First-principles data

[r2SCAN+rVV10] freestanding Hf0.5Zr0.5O2 membrane with (001) faces and 6 cation layers, derived from the tetragonal P42/nmc polymorph, indexed on a 3.6 × 3.6 × 5.2 Å cell, Hf and Zr in alternate planes, with 1 × (O replaced by 2 Cl) on each face per 26 Å² cell (remark: not checked against measurements; it may have no barrier to the lower form; only metastable): magnitude of the lateral cation–anion polar displacement at the film's mid-thickness = 0.133 angstrom, unsigned cation–anion polar displacement along the film normal at mid-thickness = 0.000 angstrom